Calculations on Nb2O6Se (#4) with r2SCAN+rVV10 yield a net magnetic moment μ of 0.00 μB per atom.

Calculations on the (101) surface of BaSb2Te4 (I-42d) with r²SCAN (remark: may be polar) yield a surface energy γ of 0.21 J/m².